{"compound": "AlCuRh", "space_group": "Fmmm", "method": "DFT-PBE", "density of states within about 0.2 eV of the Fermi level [states/eV per atom]": 0.608}
{"compound": "Sb₂S₂Te", "space_group": "I4/mmm", "system": "P = 6 GPa", "method": "TPSS", "remark": "doubtful", "density of states within about 0.2 eV of the Fermi level [states/eV per atom]": 0.107}
{"compound": "Co₂SrCO", "space_group": "Fmmm", "method": "RPBE", "density of states within about 0.2 eV of the Fermi level [states/eV per atom]": 0.459, "spin polarisation near the Fermi level [%]": -1.58, "largest spin moment on one atom [μB]": 0.123}
{"compound": "CoRuMoNb", "space_group": "Pmmm", "system": "biaxial ε_∥ = +1.2%, (001) plane", "method": "DFT (LDA)", "density of states within about 0.2 eV of the Fermi level [states/eV per atom]": 1.140, "mean Fermi velocity [10⁵ m/s]": 4.233}
{"compound": "CoPd", "space_group": "R-3m", "system": "+1.5% biaxial strain in the (10-10) plane, other dimensions held", "method": "DFT-PBEsol", "density of states within about 0.2 eV of the Fermi level [states/eV per atom]": 1.145, "mean Fermi velocity [10⁵ m/s]": 3.460, "spin polarisation near the Fermi level [%]": -74.39, "largest spin moment on one atom [μB]": 2.009, "energy relative to the unstrained cell [meV/atom]": 8.471, "mean in-plane stress, positive in tension [GPa]": 6.730, "lab value": "unstrained CoPd (phase not stated): ordered moment 2 μB (for Co, neutron diffraction)"}
{"compound": "B2 CoHf", "space_group": "Pm3̄m", "method": "DFT (LDA)", "remark": "not the ground state; doubtful", "density of states within about 0.2 eV of the Fermi level [states/eV per atom]": 1.079, "largest spin moment on one atom [μB]": 0.000}
{"compound": "Pd (palladium)", "space_group": "Im3̄m", "method": "DFT-PBEsol", "density of states within about 0.2 eV of the Fermi level [states/eV per atom]": 1.345, "mean Fermi velocity [10⁵ m/s]": 4.580}
{"compound": "ZnMn₂Te₃", "space_group": "P3̄m1", "system": "uniaxial strain ∥ [0001]: -1.5%", "method": "DFT (LDA)", "density of states within about 0.2 eV of the Fermi level [states/eV per atom]": 0.695, "spin polarisation near the Fermi level [%]": -34.14, "largest spin moment on one atom [μB]": 3.395, "energy relative to the unstrained cell [meV/atom]": 0.871, "uniaxial stress, positive in tension [GPa]": -0.893}
{"compound": "CsCl-type CdCa", "system": "lattice fixed to that of CaIn", "method": "DFT (LDA)", "density of states within about 0.2 eV of the Fermi level [states/eV per atom]": 0.627, "mean Fermi velocity [10⁵ m/s]": 7.044}
{"compound": "SnCSi₆", "space_group": "R3m", "method": "SCAN", "remark": "doubtful", "density of states within about 0.2 eV of the Fermi level [states/eV per atom]": 0.057}
{"compound": "FePtPdNi", "space_group": "Pmmm", "system": "-0.75% biaxial strain in the (010) plane", "method": "LAK", "density of states within about 0.2 eV of the Fermi level [states/eV per atom]": 0.537, "mean Fermi velocity [10⁵ m/s]": 4.244, "spin polarisation near the Fermi level [%]": -62.97, "largest spin moment on one atom [μB]": 3.472}
{"compound": "Ca3In", "space_group": "Fm-3m", "method": "DFT-r2SCAN", "density of states within about 0.2 eV of the Fermi level [states/eV per atom]": 0.658, "mean Fermi velocity [10⁵ m/s]": 4.275}